PBEsol on r2SCAN+rVV10 geometries run on substrate-free Hf₀.₅Zr₀.₅O₂ film 6 cation layers thick, cut parallel to the (111) plane of the monoclinic P21/c crystal, Hf and Zr in alternate planes, bare, doped with 2 Gd for Hf and 1 O vacancy per 49 Å² cell, dopants in the outermost cation layer (remark: the same calculation in r2SCAN+rVV10 missed its lab check) finished: dopant segregation energy ΔE_seg from the slab centre (negative when favoured) = -0.993 eV per Gd
r2SCAN+rVV10 run on free-standing fluorite (Fm-3m) CeO₂(111) slab with 6 cation layers, 1×2 cell, bare, doped with 2 Gd for Ce and 1 O vacancy per 102 Å² cell, dopants in the second cation layer (remark: this method missed its lab check) finished: dopant segregation energy ΔE_seg from the slab centre (negative when favoured) = -0.159 eV per Gd
r2SCAN+rVV10 run on vacuum-separated HfO₂ (101) slab containing 6 cation planes and constructed from the tetragonal structure (space group P42/nmc), indexed on a 3.6 × 3.6 × 5.2 Å cell, with 2 H2O taken up on each face, doped with 2 Gd for Hf and 1 O vacancy per 45 Å² cell, dopants in the second cation layer at the face with the lower vacuum level before doping (remark: this method missed its lab check; the doped film is only metastable with the dopants in the middle) finished: dopant segregation energy ΔE_seg from the slab centre (negative when favoured) = 0.002 eV per Gd